First-principles data

orthorhombic TaNbAsBi (space group Imm2, no. 44) by PET-OMAD-S (machine-learned potential) (remark: without LO-TO splitting) => top optical phonon 261 cm⁻¹